Computed values

fluorinated (001)-oriented m-HfO2 slab with 7.6 bridge-bonded F atoms per nm², surface Hf atom (bonded to 4 O and 2 F, and to O of the adsorbate; 1.0 Å below the adsorbate-free surface's top heavy atom) beside intact adsorbed EtOH, coverage 0.95 per nm²
functional: r2SCAN+rVV10
remark: one of several forms of this termination; the surface is metastable, as it has a lower form
smallest bond length d(Hf–O): 1.94 Å
maximum Hf–O bond length: 2.26 Å
smallest bond length d(Hf–F): 2.10 Å
maximum Hf–F bond length: 2.17 Å
Hf–O bond length to the adsorbate: 2.23 Å

alpha-Al2O3 in R-3c, C on Al's site next to Y on Al's site, charge 0, spin 1/2, about C1 symmetry, nucleus: O with 4 Al at 1.84 to 1.97 Å, 2.54 Å from the atom with the most spin
functional: HSE06
¹⁷O A-tensor eigenvalue of smallest magnitude: -3.37 MHz
¹⁷O principal hyperfine coupling constant (middle by magnitude): -3.59 MHz
largest-magnitude principal value of the ¹⁷O hyperfine tensor: -12.0 MHz
core-polarization contribution to the ¹⁷O isotropic hyperfine coupling constant: 1.80 MHz